Simulation summary

According to DFT-HSE06, the Mn-Au pair (Mn_i–Au_Si) in Si (charge -1, spin 5/2, about C3v symmetry, nucleus: Si with 3 Si at 2.32 Å and 1 Au at 2.33 Å, 4.84 Å from the atom with the most spin) (remark: sensitive to the k-mesh; the isotropic part lacks core polarization) has an isotropic ²⁹Si hyperfine coupling a of 4.16 MHz and an axial ²⁹Si hyperfine coupling b (A∥ = a + 2b) of 0.13 MHz.
According to PBEsol on HSE06 geometries, the vacancy-P pair (v_Si–P_Si) in 3C-SiC (3C polytype, charge -1, spin 1, about Cs symmetry, nucleus: Si with 4 C at 1.83 to 1.91 Å, 3.66 Å from the atom with the most spin, mean of 2 alike) (remark: the isotropic part lacks core polarization) has an isotropic ²⁹Si hyperfine coupling a of 8.00 MHz and an axial ²⁹Si hyperfine coupling b (A∥ = a + 2b) of -0.42 MHz.